Relaxed structures from a DFT study of Cd on Si's site at the 90° Shockley partial in Si (Fd-3m)

They can include metastable forms and reference structures, such as a clean host or a free molecule. Learned potentials proposed many of the starting structures, and made any amorphous part.

The defect in the dipole's cell (CdSi575), relaxed in r2SCAN:
576
Lattice="18.8602 -18.9094 0.0129 21.0645 18.9094 -0.0214 0 0 15.3992" pbc="T T T"
Si 19.633 -16.149 0.017
Si 21.822 -15.346 0.018
Si 15.052 -13.016 0.012
Si 21.735 -12.988 0.013
Si 17.277 -12.213 0.015
Si 23.921 -12.157 0.012
Si 10.546 -9.863 0.018
Si 17.256 -9.845 0.012
Si 23.902 -9.815 0.008
Si 19.484 -9.056 0.01
Si 19.523 -6.694 0.01
Si 26.14 -6.688 0.001
Si 8.26 -5.88 0.01
Si 15.072 -5.898 0.005
Si 21.754 -5.901 0.006
Si 28.355 -5.917 0.024
Si 34.843 -3.692 0.017
Si 28.421 -3.567 0.038
Si 15.172 -3.531 0.003
Si 21.868 -3.541 0.005
Si 3.68 -2.753 0.02
Si 17.447 -2.758 0.003
Si 24.106 -2.746 -0.003
Si 17.744 -0.409 0.011
Si 1.081 0.398 0.029
Si 20.258 2.745 0.005
Si 33.966 2.663 -0.002
Si 7.336 2.792 0.001
Si 13.741 2.893 0.016
Si 22.506 3.544 0.005
Si 36.185 3.523 -0.002
Si 15.951 3.602 0.006
Si 16.013 5.937 0.009
Si 22.614 5.903 0.003
Si 29.331 5.883 0.047
Si 31.594 6.644 0.005
Si 18.225 6.702 0.003
Si 24.856 6.685 0.007
Si 18.251 9.046 0.006
Si 11.642 9.063 -0.01
Si 24.889 9.051 0.004
Si 13.847 9.823 0.024
Si 20.456 9.846 -0.001
Si 27.123 9.841 0.015
Si 20.426 12.201 -0.002
Si 27.101 12.214 0.001
Si 16.037 12.896 0.002
Si 22.632 12.996 -0.005
Si 22.539 15.355 -0.007
Si 18.118 16.125 -0.008
Si 3.347 -0.394 0.081
Si 7.629 0.43 0.071
Si 29.277 3.508 0.072
Si 13.828 12.157 0.058
Si 30.628 -2.799 0.179
Si 13.348 0.611 0.263
Si 31.238 -0.6 0.887
Si 11.134 0.617 1.255
Si 11.723 -3.423 1.805
Si 33.428 -0.642 1.757
Si 10.574 2.868 1.759
Si 16.307 -16.153 1.935
Si 18.51 -15.349 1.94
Si 18.414 -12.992 1.936
Si 25.021 -12.957 1.922
Si 13.887 -12.262 1.937
Si 20.623 -12.199 1.935
Si 13.89 -9.867 1.929
Si 20.596 -9.843 1.932
Si 27.188 -9.816 1.906
Si 16.13 -9.066 1.938
Si 29.406 -9.093 1.926
Si 9.428 -9.036 1.944
Si 22.805 -9.041 1.933
Si 29.407 -6.772 1.934
Si 16.169 -6.688 1.94
Si 22.839 -6.691 1.931
Si 9.436 -6.632 1.931
Si 18.417 -5.909 1.936
Si 25.055 -5.906 1.925
Si 11.689 -5.822 1.869
Si 25.151 -3.554 1.926
Si 4.834 -3.528 1.949
Si 18.526 -3.545 1.938
Si 20.779 -2.753 1.926
Si 14.061 -2.702 1.907
Si 21.057 -0.402 1.908
Si 27.633 -0.425 1.888
Si 23.332 0.391 1.857
Si 37.701 0.396 1.909
Si 23.612 2.743 1.921
Si 4.07 2.763 1.933
Si 16.964 2.752 1.935
Si 32.714 3.366 1.927
Si 19.191 3.541 1.931
Si 25.898 3.498 1.922
Si 6.222 3.61 1.904
Si 12.709 3.729 1.921
Si 32.712 5.789 1.92
Si 19.296 5.895 1.928
Si 25.979 5.878 1.924
Si 12.731 6.036 1.93
Si 14.947 6.735 1.934
Si 21.518 6.697 1.927
Si 8.34 6.77 1.861
Si 14.953 9.062 1.945
Si 21.555 9.056 1.927
Si 28.256 9.058 1.948
Si 17.159 9.827 1.935
Si 23.778 9.851 1.926
Si 17.131 12.164 1.94
Si 23.756 12.215 1.924
Si 19.315 12.982 1.925
Si 25.978 13.017 1.926
Si 19.22 15.333 1.92
Si 21.402 16.144 1.917
Si 21.077 18.501 1.921
Si 31.601 -6.011 2.023
Si 33.783 -2.939 1.954
Si 27.367 -2.78 1.957
Si 7.059 -2.702 1.956
Si 14.531 -0.374 2.008
Si 4.477 0.418 2
Si 16.749 0.398 1.958
Si 30.362 2.653 2.023
Si 28.23 6.669 1.978
Si 31.591 -3.683 2.099
Si 6.79 -0.336 2.106
Si 29.808 0.348 2.405
Si 11.235 -0.341 3.463
Si 34.315 0.339 3.726
Si 9.464 3.684 3.694
Si 26.089 -9.068 3.838
Si 12.775 -9.032 3.846
Si 26.096 -6.74 3.849
Si 12.794 -6.632 3.824
Si 21.855 -3.55 3.85
Si 24.081 -2.757 3.846
Si 10.662 -2.647 3.753
Si 24.299 -0.402 3.822
Si 36.604 -0.421 3.807
Si 1.097 0.406 3.845
Si 26.517 0.372 3.773
Si 33.984 2.701 3.828
Si 13.682 2.781 3.827
Si 22.514 3.542 3.844
Si 36.206 3.53 3.836
Si 22.622 5.905 3.847
Si 9.447 6.009 3.763
Si 24.866 6.692 3.843
Si 24.906 9.068 3.846
Si 20.418 12.191 3.849
Si 27.143 12.269 3.85
Si 22.622 12.988 3.846
Si 22.523 15.344 3.842
Si 18.123 16.138 3.847
Si 19.637 -16.146 3.867
Si 21.824 -15.342 3.869
Si 15.06 -13.012 3.857
Si 21.729 -12.991 3.861
Si 17.284 -12.215 3.86
Si 23.922 -12.193 3.856
Si 10.546 -9.87 3.862
Si 23.889 -9.85 3.855
Si 17.262 -9.85 3.858
Si 19.487 -9.061 3.857
Si 19.524 -6.701 3.856
Si 28.311 -6.036 3.854
Si 15.057 -5.871 3.863
Si 21.749 -5.905 3.854
Si 8.323 -5.798 3.864
Si 28.336 -3.727 3.865
Si 34.842 -3.641 3.9
Si 15.132 -3.494 3.868
Si 8.313 -3.384 3.854
Si 3.656 -2.759 3.864
Si 17.427 -2.745 3.864
Si 3.331 -0.401 3.868
Si 17.725 -0.396 3.918
Si 13.432 0.424 3.901
Si 19.997 0.393 3.865
Si 20.267 2.744 3.853
Si 26.981 2.704 3.876
Si 7.29 2.895 3.856
Si 15.899 3.549 3.855
Si 29.346 5.837 3.916
Si 15.991 5.9 3.857
Si 31.603 6.634 3.853
Si 18.208 6.676 3.853
Si 11.64 6.772 3.852
Si 18.242 9.024 3.854
Si 11.638 9.092 3.858
Si 13.858 9.811 3.878
Si 20.446 9.835 3.851
Si 27.141 9.882 3.86
Si 13.848 12.133 3.911
Si 16.033 12.932 3.873
Si 30.468 -2.858 4.029
Si 29.315 3.438 3.973
Si 7.702 0.605 4.122
Si 29.883 -0.616 4.584
Si 9.905 0.608 5.123
Si 27.671 -0.613 5.54
Si 10.441 2.852 5.627
Si 11.713 -3.433 5.739
Si 33.429 -0.439 5.725
Si 37.718 0.397 5.721
Si 8.353 6.748 5.714
Si 16.295 -16.156 5.789
Si 18.502 -15.356 5.793
Si 18.408 -12.998 5.79
Si 25.018 -12.943 5.796
Si 13.937 -12.207 5.783
Si 20.617 -12.208 5.789
Si 20.585 -9.853 5.786
Si 13.914 -9.831 5.77
Si 27.193 -9.828 5.759
Si 22.794 -9.061 5.779
Si 29.399 -9.066 5.793
Si 9.428 -9.044 5.788
Si 16.15 -9.049 5.781
Si 16.183 -6.682 5.778
Si 22.818 -6.715 5.781
Si 29.4 -6.744 5.8
Si 9.435 -6.643 5.785
Si 31.606 -6.007 5.841
Si 18.428 -5.907 5.78
Si 25.028 -5.945 5.775
Si 11.683 -5.831 5.763
Si 25.088 -3.611 5.778
Si 4.818 -3.54 5.781
Si 18.537 -3.548 5.779
Si 27.295 -2.899 5.769
Si 20.787 -2.753 5.777
Si 33.712 -2.805 5.785
Si 7.029 -2.704 5.771
Si 14.023 -2.696 5.817
Si 21.06 -0.403 5.785
Si 4.314 0.411 5.822
Si 16.594 0.404 5.845
Si 23.292 0.406 5.763
Si 16.95 2.746 5.784
Si 4.072 2.775 5.783
Si 23.591 2.756 5.776
Si 19.185 3.53 5.775
Si 25.863 3.536 5.773
Si 32.855 3.508 5.786
Si 6.23 3.631 5.8
Si 12.655 3.582 5.754
Si 12.7 5.927 5.762
Si 19.294 5.887 5.776
Si 25.965 5.902 5.775
Si 32.78 5.882 5.774
Si 14.914 6.688 5.783
Si 21.517 6.687 5.772
Si 28.218 6.682 5.804
Si 14.94 9.026 5.797
Si 21.554 9.048 5.773
Si 28.252 9.065 5.784
Si 17.15 9.8 5.779
Si 23.776 9.84 5.771
Si 17.133 12.139 5.778
Si 23.751 12.204 5.768
Si 19.313 12.981 5.773
Si 25.968 13.009 5.77
Si 19.229 15.338 5.771
Si 21.412 16.147 5.77
Si 21.115 18.511 5.752
Si 31.584 -3.684 5.891
Si 6.524 -0.37 5.883
Si 14.269 -0.335 5.946
Si 30.629 2.689 5.881
Si 31.248 0.381 6.169
Si 9.813 -0.372 7.309
Si 26.732 0.345 7.525
Si 10.411 -2.679 7.596
Si 24.429 -0.406 7.633
Si 34.518 0.363 7.618
Si 9.46 3.676 7.587
Si 9.438 5.999 7.641
Si 19.633 -16.148 7.722
Si 21.822 -15.347 7.721
Si 15.065 -12.999 7.716
Si 21.733 -12.99 7.714
Si 17.287 -12.204 7.717
Si 23.919 -12.16 7.712
Si 10.548 -9.863 7.716
Si 17.26 -9.838 7.713
Si 23.898 -9.819 7.708
Si 12.784 -9.052 7.697
Si 19.487 -9.053 7.712
Si 26.106 -9.037 7.685
Si 12.816 -6.666 7.675
Si 19.521 -6.693 7.712
Si 26.13 -6.698 7.699
Si 8.26 -5.879 7.709
Si 15.073 -5.897 7.705
Si 21.75 -5.902 7.708
Si 28.344 -5.932 7.721
Si 28.389 -3.587 7.726
Si 34.822 -3.647 7.68
Si 8.188 -3.506 7.698
Si 15.173 -3.531 7.705
Si 21.856 -3.543 7.709
Si 3.683 -2.75 7.722
Si 17.448 -2.758 7.705
Si 24.09 -2.751 7.7
Si 17.744 -0.409 7.715
Si 36.728 -0.416 7.667
Si 1.087 0.4 7.737
Si 19.985 0.393 7.698
Si 20.255 2.743 7.704
Si 27.009 2.705 7.659
Si 34.007 2.7 7.716
Si 7.335 2.793 7.701
Si 13.741 2.893 7.716
Si 22.5 3.544 7.7
Si 29.317 3.454 7.726
Si 36.217 3.544 7.708
Si 15.95 3.601 7.707
Si 29.35 5.849 7.71
Si 16.013 5.936 7.709
Si 22.611 5.903 7.701
Si 31.604 6.645 7.697
Si 11.643 6.739 7.682
Si 18.226 6.696 7.701
Si 24.852 6.687 7.7
Si 18.254 9.038 7.702
Si 11.643 9.061 7.689
Si 24.888 9.053 7.7
Si 13.852 9.814 7.72
Si 20.457 9.845 7.698
Si 27.119 9.85 7.705
Si 13.836 12.144 7.748
Si 20.428 12.2 7.697
Si 27.1 12.22 7.697
Si 16.029 12.927 7.686
Si 22.634 12.997 7.696
Si 22.543 15.355 7.695
Si 18.113 16.129 7.688
Si 30.605 -2.86 7.848
Si 3.35 -0.393 7.785
Si 7.628 0.43 7.771
Si 13.35 0.61 7.963
Si 31.158 -0.614 8.33
Si 11.135 0.616 8.954
Si 33.344 -0.625 9.374
Si 11.723 -3.423 9.505
Si 27.588 -0.418 9.547
Si 10.575 2.867 9.459
Si 16.308 -16.153 9.65
Si 18.511 -15.348 9.648
Si 18.415 -12.991 9.641
Si 25.021 -12.957 9.623
Si 13.889 -12.259 9.639
Si 20.624 -12.199 9.638
Si 13.89 -9.865 9.63
Si 20.596 -9.842 9.634
Si 27.187 -9.818 9.606
Si 16.13 -9.065 9.64
Si 29.404 -9.096 9.626
Si 9.429 -9.036 9.64
Si 22.805 -9.041 9.634
Si 29.405 -6.776 9.631
Si 16.169 -6.688 9.642
Si 22.839 -6.691 9.632
Si 9.436 -6.632 9.629
Si 18.417 -5.909 9.638
Si 25.055 -5.906 9.625
Si 11.689 -5.822 9.569
Si 25.151 -3.554 9.626
Si 4.836 -3.529 9.65
Si 18.525 -3.545 9.642
Si 33.763 -2.916 9.62
Si 20.778 -2.753 9.633
Si 14.061 -2.702 9.608
Si 21.056 -0.402 9.62
Si 23.329 0.392 9.574
Si 37.704 0.397 9.62
Si 23.608 2.744 9.613
Si 4.071 2.763 9.635
Si 16.964 2.753 9.636
Si 32.719 3.378 9.631
Si 19.191 3.54 9.632
Si 25.891 3.504 9.602
Si 6.223 3.61 9.606
Si 12.709 3.728 9.621
Si 32.712 5.797 9.622
Si 19.296 5.894 9.629
Si 25.976 5.882 9.613
Si 12.732 6.036 9.63
Si 14.947 6.735 9.635
Si 21.518 6.696 9.626
Si 28.228 6.67 9.635
Si 8.339 6.769 9.562
Si 14.953 9.063 9.646
Si 21.556 9.055 9.626
Si 28.256 9.059 9.625
Si 17.159 9.825 9.623
Si 23.778 9.85 9.624
Si 17.13 12.162 9.615
Si 23.757 12.214 9.624
Si 19.314 12.982 9.621
Si 25.979 13.016 9.626
Si 19.219 15.334 9.613
Si 21.402 16.143 9.616
Si 21.079 18.501 9.63
Si 31.604 -6.033 9.709
Si 27.368 -2.777 9.651
Si 7.06 -2.703 9.657
Si 14.532 -0.374 9.71
Si 4.48 0.418 9.704
Si 16.75 0.398 9.662
Si 30.358 2.681 9.71
Si 31.594 -3.714 9.764
Si 6.793 -0.337 9.807
Si 29.775 0.374 9.896
Si 11.234 -0.341 11.162
Si 34.225 0.296 11.408
Si 9.465 3.684 11.394
Si 26.096 -9.058 11.538
Si 12.773 -9.032 11.546
Si 26.109 -6.726 11.549
Si 12.794 -6.632 11.525
Si 34.848 -3.672 11.547
Si 24.094 -2.754 11.55
Si 10.661 -2.648 11.454
Si 24.332 -0.401 11.531
Si 36.559 -0.43 11.492
Si 1.1 0.405 11.549
Si 26.563 0.38 11.48
Si 33.94 2.67 11.546
Si 13.683 2.782 11.527
Si 22.517 3.542 11.543
Si 36.175 3.511 11.543
Si 22.624 5.905 11.546
Si 9.447 6.008 11.463
Si 24.868 6.691 11.541
Si 18.24 9.027 11.549
Si 24.907 9.066 11.544
Si 20.417 12.19 11.547
Si 27.145 12.262 11.546
Si 16.036 12.909 11.547
Si 22.622 12.986 11.546
Si 22.521 15.342 11.541
Si 18.118 16.136 11.538
Si 19.64 -16.146 11.571
Si 21.827 -15.34 11.571
Si 15.046 -13.027 11.561
Si 21.732 -12.988 11.563
Si 17.274 -12.223 11.563
Si 23.925 -12.188 11.557
Si 10.544 -9.868 11.562
Si 17.257 -9.856 11.56
Si 23.895 -9.844 11.555
Si 19.485 -9.063 11.558
Si 19.525 -6.702 11.557
Si 28.327 -6.017 11.552
Si 15.056 -5.871 11.564
Si 21.752 -5.904 11.556
Si 8.323 -5.8 11.564
Si 28.37 -3.7 11.559
Si 15.131 -3.494 11.57
Si 21.863 -3.548 11.553
Si 8.313 -3.386 11.554
Si 3.656 -2.762 11.565
Si 17.426 -2.745 11.567
Si 3.333 -0.403 11.571
Si 17.727 -0.395 11.623
Si 13.431 0.424 11.601
Si 20 0.393 11.574
Si 20.269 2.745 11.554
Si 26.959 2.726 11.56
Si 7.292 2.894 11.557
Si 29.255 3.506 11.621
Si 15.899 3.551 11.557
Si 15.991 5.902 11.559
Si 29.325 5.881 11.582
Si 31.594 6.637 11.55
Si 18.208 6.679 11.551
Si 11.64 6.772 11.551
Si 11.637 9.091 11.558
Si 13.854 9.814 11.58
Si 20.446 9.834 11.551
Si 27.145 9.872 11.552
Si 13.841 12.137 11.613
Si 30.528 -2.859 11.688
Si 7.703 0.605 11.823
Si 30.002 -0.583 12.024
Si 9.907 0.608 12.823
Si 27.803 -0.584 13.217
Si 10.442 2.852 13.327
Si 11.712 -3.434 13.439
Si 33.461 -0.637 13.407
Si 37.691 0.387 13.407
Si 8.354 6.751 13.413
Si 21.099 18.508 13.444
Si 16.284 -16.164 13.487
Si 18.494 -15.36 13.492
Si 18.406 -13.001 13.489
Si 25.021 -12.941 13.495
Si 13.913 -12.227 13.484
Si 20.616 -12.207 13.488
Si 20.589 -9.85 13.486
Si 13.903 -9.844 13.47
Si 27.195 -9.824 13.459
Si 16.142 -9.058 13.481
Si 22.799 -9.053 13.479
Si 29.401 -9.061 13.492
Si 9.426 -9.045 13.49
Si 16.179 -6.688 13.478
Si 22.831 -6.705 13.481
Si 29.402 -6.737 13.501
Si 9.434 -6.644 13.486
Si 31.602 -5.986 13.547
Si 18.426 -5.91 13.48
Si 25.045 -5.926 13.475
Si 11.682 -5.831 13.463
Si 18.538 -3.55 13.478
Si 25.129 -3.586 13.477
Si 4.819 -3.546 13.48
Si 27.348 -2.863 13.47
Si 33.78 -2.925 13.481
Si 20.79 -2.753 13.478
Si 7.029 -2.706 13.47
Si 14.02 -2.696 13.518
Si 21.077 -0.404 13.489
Si 4.317 0.411 13.522
Si 16.591 0.405 13.545
Si 23.319 0.403 13.471
Si 16.952 2.747 13.484
Si 4.075 2.775 13.483
Si 23.594 2.755 13.478
Si 19.187 3.535 13.476
Si 25.86 3.538 13.478
Si 32.766 3.46 13.486
Si 6.232 3.633 13.5
Si 12.656 3.583 13.454
Si 12.7 5.928 13.462
Si 19.294 5.893 13.476
Si 25.963 5.904 13.477
Si 32.748 5.855 13.476
Si 14.913 6.692 13.484
Si 21.52 6.687 13.473
Si 28.215 6.684 13.508
Si 14.936 9.031 13.499
Si 21.555 9.048 13.473
Si 28.25 9.065 13.485
Si 17.148 9.801 13.476
Si 23.779 9.837 13.472
Si 17.13 12.138 13.472
Si 23.751 12.202 13.468
Si 19.31 12.978 13.471
Si 25.971 13 13.47
Si 19.221 15.334 13.466
Si 21.405 16.146 13.467
Si 31.588 -3.655 13.604
Si 6.526 -0.372 13.582
Si 14.267 -0.335 13.646
Si 30.431 2.804 13.552
Cd 31.19 0.452 13.993
Si 9.813 -0.372 15.009
Si 26.82 0.347 15.232
Si 10.41 -2.68 15.296
Si 24.484 -0.404 15.334
Si 34.469 0.315 15.3
Si 9.461 3.677 15.286
Si 9.438 6 15.34
Si 12.782 -9.053 15.397
Si 26.111 -9.03 15.384
Si 12.816 -6.667 15.374
Si 8.187 -3.507 15.398
Si 36.708 -0.424 15.355
Si 19.985 0.395 15.391
Si 27.003 2.716 15.373
Si 11.643 6.74 15.381
